First-principles data

With r²SCAN+rVV10, we obtain for a C atom (bonded to 3 C) of gaseous 1-ethylcyclopentadiene (EtCpH) (isolated-molecule calculation) a shortest bond length C-C of 1.35 Å and a longest bond length C-C of 1.50 Å.
Calculations on the reaction Cl* + SiMe3(NMe2) → NMe2* + SiMe3Cl (SiMe3(NMe2) = (dimethylamino)trimethylsilane) on β-Si3N4(0001) (surface coverage per nm²: 6.0 Cl, 6.0 NH) (1.50 nm² supercell, gas pressure 10 Pa) with transition-state theory on HSE06-D3(BJ)//r²SCAN+rVV10 (remark: r2SCAN+rVV10 missed its lab check on sticking probabilities; the saddle covers only part of the step) yield a Arrhenius activation energy of the reaction from the adsorbed state (250 °C) of 3.86 eV, a log10 of the rate constant of the reaction from the adsorbed state in s⁻¹ (250 °C) of -29.3, a log10 of the reverse rate constant in s⁻¹ (250 °C) of -29.1 and a log10 of the reaction probability per collision (250 °C) of -42.0.
Calculations on dissociation of adsorbed H2 into 2 H adatoms on the Si-terminated TaSi2(10-12) surface with harmonic transition-state theory on optB88-vdW//rev-vdW-DF2 (remark: the same calculation in rev-vdW-DF2 missed its lab check on barriers; DFT didn't follow the whole path) yield a log10 of the forward rate constant in s⁻¹ (200 °C) of 3.4, a log10 of the forward rate constant in s⁻¹ (300 °C) of 4.6, a log10 of the forward rate constant in s⁻¹ (400 °C) of 5.3, a log10 of the backward rate constant in s⁻¹ (300 °C, per site at unit coverages) of 3.1 and a log10 of the reaction probability per collision from the gas (300 °C) of -6.5.
Calculations on CHC adsorbed on N-precovered Ru(0001) with 5.9 N atoms per nm² (periodic surface cell of 1.02 square nanometres) with RPBE//rev-vdW-DF2 (remark: the same calculation in rev-vdW-DF2 missed its lab check on clean surfaces) yield a formation energy (against CH4(g) and H2(g)) of 3.45 eV and a change in adsorption energy from the clean surface (positive if weaker) of 0.87 eV.
With LC-ωPBE-D3(BJ)/SMD//B3LYP-D4 with no outer waters, we obtain for the aqueous conversion of [MoOF(OH)3]⁻ (distorted square pyramidal, doublet) to [MoOF(OH)3(H2O)]⁻ (octahedral, doublet) (liquid water as the balancing species) (remark: not checked against measurements) a standard Gibbs energy change at 25 °C of 18.9 kJ/mol.
Calculations on a free-standing (110) film of 3 cation layers cut from polar orthorhombic (Pca21) HfO2 (polar axis c, bare) with r²SCAN+rVV10 (remark: not checked against measurements; it may have no barrier to the lower form; only metastable) yield an effective coordination number in cation layer 1 (counted from the surface, mean of both faces) of 4.85 and an effective coordination number in cation layer 2 (counted from the surface, mean of both faces) of 6.7.
Calculations on intact adsorbed MoOCl4 on clean α-Al2O3(0001) (coverage 0.73 × 10¹⁴ cm⁻²) with r²SCAN on r²SCAN+rVV10 geometries (remark: partly dissociated, with a bond stretched by over 18%; a bond of the surface opens) yield a shift of the vacuum level by the adsorbate (relative to the adsorbate-free surface) of 0.40 eV.
Calculations on a C atom (in C2H5; bonded to 3 H and C) of the adsorbed product of the step ZnEt2 → ZnEt* + Et* on bare Rh(111) (coverage 1.01 per nm²) with PBEsol ΔSCF on r²SCAN+rVV10 geometries (remark: not checked against measurements; the product may have lower forms) yield a core-level C 1s binding-energy shift (relative to C bonded to 3 H and C in gaseous ZnEt2, after adding the adsorbate-free surface's work function) of -1.43 eV.
With r2SCAN meta-GGA, we obtain for an O atom (bonded to 3 Ga at 1.85 to 1.99 Å) in InGaZnO4 (amorphous, quench rate = 270 K/ps) (undefected host, quenched structure no. 6) (remark: such values missed their lab check; a learned potential made the glass) a quadrupole coupling C_Q of ¹⁷O of 3.86 MHz and a field-gradient asymmetry η of 0.55.
Calculations on the initial uptake of (benzene)(1,3-cyclohexadiene)ruthenium after the inhibitor bis(dimethylamino)dimethylsilane (100 Pa; a layer with a one-molecule gap in each cell wherever it stays) on clean Ru(0001) surface versus an a-SiO2 surface with 4.1 OH groups per nm² (precursor pressure of 10 Pa) with transition-state theory on optB88-vdW//r²SCAN+rVV10 (no better than guessing on published processes) (remark: r2SCAN+rVV10 missed its lab check on sticking probabilities; first steps on ideal surfaces, not a film's selectivity; one patch of a glass that a learned potential made; the limits are for a further step that takes 1 s or no time; the slab has a lower form; this approach missed its lab check on selectivity; uptake on Ru(0001) may be too high; uptake on SiO2 is rough) yield a lower limit of log10 of the uptake rate on Ru(0001) over that on SiO2 (350 °C) of 12.6 and a upper limit of log10 of the uptake rate on Ru(0001) over that on SiO2 (350 °C) of 15.4.
Calculations on the (C(N)–Ge(Al)) defect complex in wurtzite AlN in P63mc, No. 186 (charge state +1, Cs symmetry) with HSE06 at r²SCAN's lattice yield a bond length C-Ge (at the defect) of 1.886 Å.
Calculations on a rutile cell of 8 TiO2 formula units with 2 Ti replaced with La and 1 O atom removed (most energetically favorable configuration examined, (110) film with -2% biaxial misfit strain, symmetry P1) with DFT (PBEsol) (remark: not checked against measurements; the rutile cell is probably only metastable; the rutile cell is partly reconstructed; for one orientation of the dopants) yield a lowest zone-center optical phonon (23-atom cell, no LO-TO splitting) of 87 cm-1 and a highest zone-center optical phonon (23-atom cell, no LO-TO splitting) of 854 cm-1.
Calculations on an isolated pair of neutral F and Pb atoms (lowest electronic state found, relative to the separate atoms) with scalar-relativistic ωB97M-V (remark: not checked against measurements) yield an interaction energy (0.6 Å apart) of 645.4 eV, an interaction energy (0.7 Å apart) of 377.2 eV and an interaction energy (0.8 Å apart) of 229.2 eV.
With DD-RSH-CAM, we obtain for As(i) in Al2MgO4 spinel in Fd-3m, No. 227 (remark: a lower state may be missing; the host's gap may be too wide; this method missed its lab check) a transition level above valence band (+3/+1) of 5.15 eV, a transition level below conduction band (+3/+1) of 4.09 eV, a transition level above valence band (+1/0) of 5.36 eV, a transition level below conduction band (+1/0) of 3.88 eV, a transition level above valence band (0/-1) of 6.45 eV and a transition level below conduction band (0/-1) of 2.79 eV.
Calculations on the gas-phase dissociative electron attachment e⁻ + SnCl2(NMe3) → SnCl(NMe3)⁻ (as loosely held pieces) + Cl with B2GP-PLYP-D3(BJ)//ωB97X-D3(BJ) (remark: not checked against measurements) yield a thermochemical threshold energy at 0 K of 3.64 eV.
Calculations on the gas-phase dissociation Sn(tBu)(NMe2)3 → Sn(tBu)(NMe2)2 + NMe2 with ωB97M-V//ωB97X-D3(BJ) (remark: not checked against measurements) yield a bond dissociation energy at 0 K of 2.49 eV.